Compound	Functional	Remark	Allen–Feldman thermal conductivity κ_AF at 300 K [W/(m K)]	Thermal diffusivity (300 K) [mm²/s]
melt-quenched amorphous Se0.65Ge0.3As0.05	r2SCAN+rVV10	a learned potential made the glass; this method failed its lab check; its conductivities tend to be low	0.156	0.123
amorphous Si oxynitride with 67% N	r2SCAN+rVV10	a learned potential made the glass; this method failed its lab check; its conductivities tend to be low	1.24	0.629
melt-quenched amorphous Zr0.51Ta0.34Al0.15O2.1	r2SCAN+rVV10	a learned potential made the glass; this method failed its lab check; its conductivities tend to be low	0.864	0.363
melt-quenched amorphous Al0.57Si0.36P0.07O1.75	r2SCAN+rVV10	a learned potential made the glass; this method failed its lab check; its conductivities tend to be low	0.994	0.501